{"formula": "TaW3Mo4", "sg": "No. 47", "xc": "GGA-PBEsol", "heat of formation [eV/atom]": -0.1}
{"formula": "Zr2VC3", "sg": "No. 164", "case": "lattice parameters set to Ta2VC3 values", "xc": "HSE", "calculated bandgap [eV]": 0.0}